Calculated properties

With DFT (r2SCAN), we obtain for a lutetium-for-lanthanum substitution in LiLaSn2 (Cmcm, no. 63) (12.5% Lu substitution) an a-axis lattice constant of 4.595 Å, a b-axis lattice constant of 19.20 Å, a cell length c of 4.527 Å, an average distance from the impurity site to the 14 nearest atoms of 3.481 Å and a change in average atomic volume of -1.413 %.
With DFT (r2SCAN), we obtain for an indium-for-zinc substitution (site 1 of 2) in Zn2SnGeN4 (I-4, no. 82) (site fraction 1/8) an a-axis lattice constant of 4.703 Å, a cell length c of 9.230 Å, an average distance from the impurity site to the 4 nearest atoms of 2.145 Å and a change in average atomic volume of 2.791 %.
With DFT (r2SCAN), we obtain for a boron-for-germanium substitution (site 1 of 6) in SnGe11 (P-4m2, no. 115) (site fraction 1/44) an a-axis lattice constant of 4.033 Å, a cell length c of 17.20 Å, an average distance from the impurity site to the 4 nearest atoms of 2.170 Å and a change in average atomic volume of -2.041 %.
Calculations on Sb substituting for Te (site 1 of 2) in NbW3Se6Te2 (P3m1) (1 in 8) with r2SCAN+rVV10 yield an a-axis lattice constant of 3.397 Å, a cell length c of 26.60 Å, an average distance from the impurity site to the 3 nearest atoms of 2.760 Å and a change in average atomic volume of 0.027 %.
With DFT (r2SCAN), we obtain for a calcium-for-lanthanum substitution (site 2 of 2) in La5GaTe8 (I-4, no. 82) (site fraction 1/10) an a-axis lattice constant of 9.687 Å, a cell length c of 9.781 Å, an average distance from the impurity site to the 8 nearest atoms of 3.393 Å and a change in average atomic volume of -0.144 %.
With DFT-PBEsol, we obtain for Ti2Co7 (Fmmm) an a-axis lattice constant of 4.385 Å, a b-axis lattice constant of 8.113 Å, a cell length c of 11.58 Å, a density ρ of 8.197 g/cc, an average nearest-neighbor distance ⟨d_NN⟩ of 2.318 Å and a closest atom–atom distance of 2.192 Å.
With DFT (r2SCAN), we obtain for TiNiAl2 (P3m1) an a-axis lattice constant of 2.799 Å, a cell length c of 8.488 Å, a density ρ of 4.628 g/cc, an average nearest-neighbor distance ⟨d_NN⟩ of 2.578 Å and a closest atom–atom distance of 2.447 Å.
With DFT-PBEsol, we obtain for a copper-for-nickel substitution (site 4 of 5) in MoNi14Ge (P4/mmm, no. 123) (site fraction 1/28) an a-axis lattice constant of 5.000 Å, a cell length c of 6.927 Å, an average distance from the impurity site to the 12 nearest atoms of 2.502 Å and a change in average atomic volume of 0.332 %.
With hybrid DFT (HSE06), we obtain for LaInO3 (Imma, no. 74) an a-axis lattice constant of 5.814 Å, a b-axis lattice constant of 8.379 Å, a cell length c of 5.788 Å, a density ρ of 7.107 g/cc, an average nearest-neighbor distance ⟨d_NN⟩ of 2.189 Å and a mean bond length at the In site for 6-fold coordination of 2.161 Å.
With DFT (r2SCAN), we obtain for Ta2PtAl3 (P6_3/mmc, no. 194) an a-axis lattice constant of 5.163 Å, a cell length c of 8.001 Å, a density ρ of 11.47 g/cc, an average nearest-neighbor distance ⟨d_NN⟩ of 2.627 Å and a closest atom–atom distance of 2.514 Å.
With DFT-PBEsol, we obtain for Sc substituting for Gd in M-type GdTaO4 (C2/c) (1 in 4) an a-axis lattice constant of 6.925 Å, a b-axis lattice constant of 10.89 Å, a cell length c of 5.030 Å, an average distance from the impurity site to the 8 nearest atoms of 2.279 Å and a change in average atomic volume of -3.179 %.
With DFT-PBEsol, we obtain for a chromium-for-manganese substitution in L21 MnCo2Ge (25% Cr substitution) an a-axis lattice constant of 5.655 Å, an average distance from the impurity site to the 8 nearest atoms of 2.445 Å and a change in average atomic volume of 0.085 %.
Calculations on a silicon-for-phosphorus substitution in RbAlPH (P6_3mc, no. 186) (site fraction 1/18) with hybrid DFT (HSE06) yield an a-axis lattice constant of 3.988 Å, a cell length c of 12.73 Å, an average distance from the impurity site to the 3 nearest atoms of 2.474 Å and a change in average atomic volume of 0.660 %.
Calculations on Pb2Sn2STe3 (C2/m, no. 12) with DFT (r2SCAN) yield an a-axis lattice constant of 7.740 Å, a b-axis lattice constant of 4.467 Å, a cell length c of 14.78 Å, a density ρ of 7.039 g/cc, an average nearest-neighbor distance ⟨d_NN⟩ of 3.120 Å and a mean bond length at the Te site for 6-fold coordination of 3.201 Å.
With DFT (r2SCAN), we obtain for an aluminum-for-nickel substitution (6-fold site) in ScNi5 (P6/mmm, no. 191) (6.67% Al substitution) an a-axis lattice constant of 4.738 Å, a cell length c of 3.919 Å, an average distance from the impurity site to the 6 nearest atoms of 2.422 Å and a change in average atomic volume of 1.526 %.
With DFT (r2SCAN), we obtain for an arsenic-for-sulfur substitution in KScS2 (R-3m, no. 166) (site fraction 1/14) an a-axis lattice constant of 3.830 Å, a cell length c of 21.98 Å, an average distance from the impurity site to the 3 nearest atoms of 2.742 Å and a change in average atomic volume of 1.204 %.
Calculations on a mercury-for-gallium substitution (site 2 of 2) in MnGa2S2Se2 (P1, no. 1) (site fraction 1/10) with DFT (r2SCAN) yield an a-axis lattice constant of 5.561 Å, a b-axis lattice constant of 5.586 Å, a cell length c of 6.585 Å, an average distance from the impurity site to the 4 nearest atoms of 2.597 Å and a change in average atomic volume of 0.865 %.
With DFT (r2SCAN), we obtain for an antimony-for-germanium substitution in Cu7Ge (Fm-3m, no. 225) (site fraction 1/4) an a-axis lattice constant of 7.292 Å, an average distance from the impurity site to the 12 nearest atoms of 2.643 Å and a change in average atomic volume of 2.063 %.
With DFT (r2SCAN), we obtain for TaMoRh3Co3 (P-6m2, no. 187) an a-axis lattice constant of 5.343 Å and a cell length c of 4.271 Å.
Calculations on a boron-for-zinc substitution (site 2 of 2) in Zn3Ta2O8 (C2/c, no. 15) (site fraction 1/6) with hybrid DFT (HSE06) yield an a-axis lattice constant of 8.658 Å, a b-axis lattice constant of 8.160 Å, a cell length c of 9.609 Å, an average distance from the impurity site to the 4 nearest atoms of 1.512 Å and a change in average atomic volume of -5.150 %.
Calculations on a mercury-for-gold substitution in Pt6AuGa (P4/mmm, no. 123) (site fraction 1/4) with DFT (r2SCAN) yield an a-axis lattice constant of 3.947 Å, a cell length c of 7.930 Å, an average distance from the impurity site to the 12 nearest atoms of 2.850 Å and a change in average atomic volume of 0.497 %.
With DFT (r2SCAN), we obtain for Br substituting for O (site 2 of 2) in MgTa2O6 (P42/mnm) (1 in 24) an a-axis lattice constant of 4.798 Å, a cell length c of 9.296 Å, an average distance from the impurity site to the 3 nearest atoms of 2.473 Å and a change in average atomic volume of 4.257 %.
With DFT (r2SCAN), we obtain for a zinc-for-aluminum substitution in Ti3Cu4Al (Pmm2, no. 25) (site fraction 1/4) an a-axis lattice constant of 3.017 Å, a b-axis lattice constant of 6.204 Å, a cell length c of 5.898 Å, an average distance from the impurity site to the 14 nearest atoms of 2.813 Å and a change in average atomic volume of -0.119 %.
With DFT (r2SCAN), we obtain for Hf3CrCo8 (R3m, no. 160) an a-axis lattice constant of 4.828 Å and a cell length c of 23.69 Å.
With DFT (r2SCAN), we obtain for Nb substituting for Sn in L12 Ni3Sn (Pm-3m) (1 in 8) an a-axis lattice constant of 3.681 Å, an average distance from the impurity site to the 12 nearest atoms of 2.567 Å and a change in average atomic volume of -0.575 %.
With DFT (r2SCAN), we obtain for Zr2ZnAl (I4/mmm) an a-axis lattice constant of 4.333 Å, a cell length c of 8.010 Å, a density ρ of 6.070 g/cc, an average nearest-neighbor distance ⟨d_NN⟩ of 2.950 Å and a closest atom–atom distance of 2.950 Å.
Calculations on a tin-for-aluminum substitution in Cr3Al (Pm-3n, no. 223) (site fraction 1/8) with DFT (r2SCAN) yield an a-axis lattice constant of 4.588 Å, an average distance from the impurity site to the 12 nearest atoms of 2.633 Å and a change in average atomic volume of 1.735 %.
With DFT-PBEsol, we obtain for a (100)-cut slab of CaAl2Se4 (thickness ≈ 7 Å, indices referred to the ordered cell) an a-axis lattice constant of 6.137 Å, a b-axis lattice constant of 7.444 Å, an average nearest-neighbor distance ⟨d_NN⟩ of 2.484 Å and a z_max − z_min of the atomic positions of 6.429 Å.
Calculations on chalcopyrite AgGaS2 (I-42d) with DFT (r2SCAN) yield an a-axis lattice constant of 5.756 Å and a cell length c of 10.39 Å. Measurements on it find a = 5.755, c = 10.28 Å (chalcopyrite, 298 K).
With DFT (r2SCAN), we obtain for B1 BaO an a-axis lattice constant of 5.544 Å. Experiment gives it a = 5.53 Å (rock salt).
With hybrid DFT (HSE06), we obtain for a niobium-for-yttrium substitution in YScO3 (Pnma, no. 62) (25% Nb substitution) an a-axis lattice constant of 5.654 Å, a b-axis lattice constant of 7.948 Å, a cell length c of 5.361 Å, an average distance from the impurity site to the 6 nearest atoms of 2.220 Å and a change in average atomic volume of -1.230 %.
With DFT (r2SCAN), we obtain for Hf3O (P6_322, no. 182) an a-axis lattice constant of 5.571 Å, a cell length c of 5.099 Å, a density ρ of 13.37 g/cc, an average nearest-neighbor distance ⟨d_NN⟩ of 2.245 Å and a closest atom–atom distance of 2.245 Å.